When a surface Al atom (bonded to 5 O; 1.5 Å below the adsorbate-free surface's top heavy atom) beside reacted SiMe3F (split into C2H6FSi (on Al and O) and CH3 (on Al)) on bare α-Al2O3 (0001) substrate (adsorption density 0.73 nm⁻²) is calculated with r2SCAN ΔSCF on r2SCAN+rVV10 geometries (remark: its lab check passed, but had no case like this; other products may be lower), the core-level Al 2p3/2 binding-energy shift (relative to the substrate's own line) is 0.26 eV, the initial-state part of the Al 2p3/2 shift (relative to the substrate's own line) is 0.13 eV and the final-state (screening) part of the Al 2p3/2 shift (relative to the substrate's own line) is 0.13 eV.

We ran transition-state theory on optB88-vdW//r2SCAN+rVV10 on the reaction Ru(dmbd)(CO)3 → Ru(dmbd)(CO)2* + CO* (Ru(dmbd)(CO)3 = tricarbonyl(2,3-dimethylbutadiene)ruthenium) at a full inhibitor layer of acetylacetone (enol) (bound by Hacac → C5H7O2* + ½ H2; 3.4 per nm²), less one molecule per cell, on clean TiN(100) (1.78 nm² periodic slab, gas held at 10 Pa) (remark: not checked against measurements; its electronic state is in doubt; with estimated vibrations) and found that its Arrhenius activation energy of the reaction from the adsorbed state (250 °C) is 1.16 eV, its log10 of the rate constant of the reaction from the adsorbed state in s⁻¹ (250 °C) is 0.6 and its log10 of the forward rate per site in s⁻¹, ignoring the reverse reaction (250 °C) is -9.0.

When tellurium on the oxygen site in monoclinic HfO2 (O site type: 4 × Hf at mean 2.20 Å, spin polarization 1 μB at q = +5 and 0 μB at q = +4, metastable minimum used for q = +5) is calculated with DFT (r2SCAN) (remark: it has rearranged away from the named sites; one charge is never the lowest (negative U); an unsure charge correction; such values missed their lab check), the emission width at 0 K (electron capture at charge +5) is 0.49 eV.

We ran LAK on r2SCAN geometries on a Ga atom (neighbours O at 1.84, 1.85, 1.85 and 1.91 Å; nearest metal Ga at 3.06 Å; 4.77 Å from the defect) at an O vacancy (charge +1; the missing O was bonded to 1 In and 1 Ga; nearest metals Ga at 1.9 Å, In at 1.9 Å, In at 3.2 Å, Zn at 3.5 Å and Zn at 3.9 Å) in low-density amorphous structure of InGaZnO4 at 4.75 grams per cubic centimetre (remark: a learned potential made the glass; this form is never the stable one in HSE06) and found that its net s spin on the atom (in its PAW sphere) is 0.001 electrons, its net p spin on the atom (in its PAW sphere) is 0.002 electrons and its net d spin on the atom (in its PAW sphere) is 0.001 electrons.

When the reaction Si-C + H2S → Si-SH + H-C of one molecule with one Si-C bond in hydrogenated a-SiCN containing 39 atom % H (Si36N22C28H54 supercell) (one bond chosen as representative, 1.9 Å long, coordination 1 N + 3 C at the attacked Si and 1 H + 3 Si at the leaving C, angles to the bond at that C 104°, 110°, 121°) is calculated with r2SCAN on r2SCAN+rVV10 geometries (remark: the same calculation in r2SCAN+rVV10 missed its lab check on reaction energies; the glass is a bond-switching model), the reaction energy (from the free gas and the empty glass, negative if favourable) is 2.39 eV.

We ran rev-vdW-DF2//r2SCAN+rVV10 on the reaction 1/2 S2(g) → S(surface) on initially bare Mo(110), after adsorbing 10.7 S per nm² (0.84 nm² cell) (remark: r2SCAN+rVV10 missed its lab check) and found that its mean reaction energy (from zero up to this coverage) is -3.11 eV and its mean reaction energy (from 7.2 per nm² up to this coverage) is -2.07 eV.

We ran rev-vdW-DF2 on the band of the bend of CH bonded to two C and Hf (the 4th highest in wavenumber of 5 such; 2 modes per cell) at the reacting site after the step N-H* + HfCp(NMe2)3 → N-Hf(C5H5)(NMe2)2* + HNMe2 on β-Si3N4(0001) with 6.0 NH2/nm² and 6.0 NH/nm² (supercell cross-section 1.5 nm²) (remark: such values missed their lab check in r2SCAN+rVV10; the product may have lower forms) and found that its harmonic wavenumber (intensity-weighted mean) is 891 cm-1.

We ran RPBE on r2SCAN+rVV10 geometries on lone Fe atom on a substrate-free pristine 1T-HfSe2 single layer (remark: not checked against measurements) and found that its barrier to pass through the sheet from where it lands is 2.02 eV.

When a surface O atom (bonded to 2 Si, and to Al of the adsorbate; 2.8 Å below the adsorbate-free surface's top heavy atom) beside the adsorbed product of the step O-H* + (O)2AlCl* → (O)3Al* + HCl (earlier: AlCl3 monomer binds at O-H and loses Cl as HCl, then the grafted group loses Cl as HCl to another O-H) on amorphous SiO2 with 4.1 OH groups/nm² (adsorption density 0.69 nm⁻²) is calculated with HSE06 ΔSCF on r2SCAN+rVV10 geometries (remark: its lab check passed, but had no case like this; one small patch, and a learned potential made the glass; the surface is metastable, as it has a lower form; the product may have lower forms), the core-level O 1s binding energy (from the vacuum level of the adsorbate-free surface, calibrated to one measured line) is 538.81 eV and the core-level O 1s binding-energy shift (relative to the substrate's own line) is 0.64 eV.

We ran HSE06 on r2SCAN geometries (VASP) on K in an interstitial site at the intrinsic (111) stacking fault in cubic Ge (space group Fd-3m) (q = +1) (remark: not checked against measurements) and found that its segregation energy (on the lowest site in the fault, negative if bound) is -1.258 eV.

When ruthenium on the gallium site in zinc-blende GaAs (space group F-43m) (1E20 defects/cc, defect charge +1, free-carrier scattering off) is calculated with HSE06 (partly with r2SCAN force constants) + T-matrix and Boltzmann transport (remark: the same calculation in r2SCAN missed its lab check on dopants that give free carriers; the defect's scattering is probably a little low; from a small supercell, whose images affect the defect strongly), the lattice thermal conductivity at 200 K is 57.6 W/(m K), the lattice thermal conductivity at 400 K is 28.5 W/(m K) and the lattice thermal conductivity at 600 K is 18.7 W/(m K).

When COOH* → CO2* + H* on the Si-terminated NbSi2(10-12) surface is calculated with RPBE//rev-vdW-DF2 (remark: not checked against measurements; the surface itself rearranges), the reaction energy (each species adsorbed separately) is -0.16 eV.

We ran transition-state theory on r2SCAN-D4//PBE0-D3(BJ) on the gas-phase reaction TiCp2Me2 + SiH4 → TiCp2HMe + SiH3Me (remark: not checked against measurements) and found that its log10 of the rate per molecule in s⁻¹ under 100 Pa of the co-reactant (200 °C) is -11.4, its log10 of the rate per molecule in s⁻¹ under 100 Pa of the co-reactant (300 °C) is -9.2 and its log10 of the rate per molecule in s⁻¹ under 100 Pa of the co-reactant (400 °C) is -7.7.

When a surface Ti atom (bonded to 8 Si, and to F of the adsorbate; 0.2 Å above the adsorbate-free surface's top heavy atom) beside reacted octafluorocyclobutane (split into F (on Ti), C4F5 (on Ti) and 2 × F (on Si and Ti)) on bare C54-TiSi2(001) (coverage 0.64 per nm²) is calculated with r2SCAN on r2SCAN+rVV10 geometries (remark: the thin slab distorts; the surface is metastable, as it has a lower form; other products may be lower), the Bader charge of Ti (ground state) is 1.51 e and the Bader charge of Ti (with the core hole, counting its charge) is 1.11 e.

We ran r2SCAN+rVV10 on the reaction AsH3(g) → AsH2* + H* (dissociative adsorption; AsH2 goes to the Si atom and H to the Ge atom) at the two atoms of one dimer (bare Si and bare Ge) on adsorbate-free Si(001)-(2×1) (periodic surface cell, 2.36 nm²) and found that its zero-point correction to the activation barrier (from the adsorbed state) is -0.09 eV, its zero-point correction to the transition-state energy (relative to the separated reactants) is -0.02 eV, its zero-point correction to the adsorption energy before reaction is 0.07 eV and its zero-point correction to the reaction energy (from the separated reactants to the product) is 0.06 eV.

When polar orthorhombic Hf0.5Zr0.5O2 (space group Pca2_1) with 3.12% of the cations replaced by Ta and 1.56% of the anions replaced by N (stress-free, one Zr16Hf15TaO63N SQS, most favourable unconstrained ferroelectric reversal path identified in a cell of 32 f.u.) is calculated with r2SCAN+rVV10 (remark: not checked against measurements), the switching barrier is 55.7 meV per formula unit.

We ran optB88-vdW//rev-vdW-DF2 on H2O* + Cl* -> HCl* + OH* on Rh (111) (remark: not checked against measurements) and found that its reaction energy (each species adsorbed separately) is 1.44 eV.

When an In atom (bonded to 5 O; 3.72 Å from the defect) at interstitial H (charge -1; as H on metal; nearest metals In at 1.8 Å, In at 2.2 Å, In at 2.5 Å, In at 3.0 Å and In at 3.2 Å) in In-Ga-O in the amorphous phase (In:Ga at. ratio 2:1) is calculated with DFT (r2SCAN) (remark: not checked against measurements; a learned potential made the glass; usually not the lowest form at this charge; includes a lasting rearrangement of the glass; without the cell's charged background, about 0.2 eV higher per unit of positive charge; with the core hole its sign may differ), the initial-state In 1s binding-energy shift (relative to its element's mean in the defect-free film) is 0.35 eV and the initial-state In 1s binding-energy shift (relative to the same atom without the defect) is 0.09 eV.

When the reaction Mo(NH3)(CO)4* → Mo(NH3)(CO)3* + CO* on Mo/N-terminated β-Mo2N(001) is calculated with rev-vdW-DF2 (remark: this method missed its lab check; only an estimate, as no saddle converged), the activation barrier from the adsorbed reactant is 0.33 eV.

We ran ωB97M-V//ωB97X-D3(BJ) on gaseous GaCl(NMe2)2 (name: chlorobis(dimethylamido)gallium) and found that its change in the cation's energy on relaxing from the neutral's geometry is -0.29 eV.

When the reaction Si2H6(g) → Si2H5* + H* (dissociative adsorption) at two neighbouring atoms of a step's edge (bare Si and bare Si) on otherwise H-covered Si(001)-2×1 with unrebonded SB steps (4.73 nm² cell) is calculated with rev-vdW-DF2//r2SCAN+rVV10 (remark: r2SCAN+rVV10 missed its lab check on barriers; a spin crossing wasn't calculated; its electronic state is in doubt), the activation barrier (from the adsorbed state) is 0.05 eV, the transition-state energy (relative to the separated reactants) is -0.34 eV, the reverse barrier is 2.12 eV and the overall barrier (largest rise from any state to a later one) is 0.05 eV.

When HF2⁻ attack in water that opens the SiF2O(SiH2O) ring (a cluster mimicking strained SiO2) at the Si–O bond of SiF2-O (3 extra explicit H2O, [etchant] = 1 M, associative pathway) is calculated with ωB97M-V/C-PCM//B3LYP-D4 (remark: this method missed its lab check), the Gibbs energy barrier at 25 °C (largest rise from the reactants or any minimum reached first) is 42.1 kJ/mol and the log10 of the Eyring rate per bond in s⁻¹ (25 °C, 1 mol/L of etchant) is 5.4.

When an isolated system of one neutral phosphorus atom and one neutral lanthanum atom (lowest potential curve found, separated-atom asymptote set to zero) is calculated with scalar-relativistic CCSD(T) (remark: not checked against measurements), the interaction energy (2 Å apart) is -1.467 eV and the interaction energy (2.2 Å apart) is -3.148 eV.

When dissociative ionization of gaseous BCl(PH3) into B(PH3) + Cl⁺ + 2 e⁻ by electron impact is calculated with CCSD(T)//ωB97X-D3(BJ) (remark: not checked against measurements; a ground state's spin is unsure; the neutral has a lower form), the thermochemical threshold energy at 0 K is 17.73 eV.

When wz-AlN:Ga,La with 4.17% Ga and 4.17% La as percentages of all cation sites (unstressed, disorder represented by a single Al44Ga2La2N48 quasirandom cell) is calculated with r2SCAN+rVV10, the static permittivity perpendicular to c (at fixed strain) is 8.67 and the static permittivity along c (at fixed strain) is 10.23.

We ran r2SCAN-D4//ωB97X-D3(BJ) on the reactant complex of the gas-phase reaction MoH2Cp2 + SiCl(OSiH3)3 → MoH2CpCl + Si(OSiH3)3(cyclo[CHCHCHCHCH]) (singlet; second reactant: a molecular model of a chloride; surface modeled: silica) (remark: not checked against measurements) and found that its enthalpy at 298 K relative to the separated reactants is -26.8 kJ/mol.

When HCO adsorbed on Ru(10-11) is calculated with rev-vdW-DF2 (remark: this method missed its lab check), the formation energy (against CH4(g), H2O(g) and H2(g)) is 0.56 eV.

When a single W interstitial in the interior of a freestanding, 2% biaxially compressed 2H-WSe2 monolayer is calculated with dielectric-dependent range-separated hybrid r2SCAN (remark: the same atoms are lower as another defect; such values missed their lab check), the transition level above valence band (+1/0) is 0.47 eV, the transition level below conduction band (+1/0) is 2.20 eV, the transition level relative to the vacuum level (+1/0) is -5.23 eV, the transition level above valence band (0/-1) is 2.39 eV, the transition level below conduction band (0/-1) is 0.27 eV and the transition level relative to the vacuum level (0/-1) is -3.31 eV.

When the reaction Si-O + H2O → Si-OH + H-O of one molecule with one Si-O bond in Si2N2O in non-crystalline form (lowest of all such bonds tested) is calculated with r2SCAN+rVV10 (remark: barely checked against measurements; a learned potential made the glass; probably about 0.2 eV too low, to judge by coupled cluster on molecules; the attacked bond doesn't fully break), the transition-state energy (relative to the free gas and the empty glass) is -0.14 eV.

When the aqueous half-reaction [CrCl2(H2O)4]⁺ + e⁻ ⇌ [CrCl2(H2O)3] + H2O is calculated with ωB97M-V/SMD//B3LYP-D4 with no outer waters and a literature proton hydration energy (remark: this method missed its lab check; the method's mean absolute error on like measurements is 0.49 V), the standard reduction potential vs SHE is 0.19 V.

We ran rev-vdW-DF2//r2SCAN+rVV10 on the reaction [C2H5S]* + Ru(tmm)(CO)3 → [C2H5S]Ru(tmm)(CO)2* + CO (Ru(tmm)(CO)3 = tricarbonyl(trimethylenemethane)ruthenium) at a full inhibitor layer of ethanethiol (bound by EtSH → C2H5S* + ½ H2; 6.1 per nm²), less one molecule per cell, on bare Cu(111) (1.48 nm² cell) (remark: not checked against measurements; from a constrained structure, not a true saddle) and found that its transition-state energy (relative to the separated reactants) is 1.72 eV and its activation barrier (from the adsorbed state) is 2.16 eV.

When carbon on the germanium site in triclinic ordered GeSe0.75S0.25 (space group P-1) (ordered alloy, Wyckoff position 2i, coordinated by 3 Se at an average distance of 2.55 Å) is calculated with r2SCAN+rVV10, the distance from the C atom to its nearest neighbour, Se (charge +2) is 1.86 Å, the displacement of the C atom from the lattice site (charge +2) is 1.22 Å, the distance from the C atom to its nearest neighbour, Se (charge +1) is 1.91 Å, the displacement of the C atom from the lattice site (charge +1) is 1.04 Å, the distance from the C atom to its nearest neighbour, Se (charge 0) is 2.01 Å and the displacement of the C atom from the lattice site (charge 0) is 0.61 Å.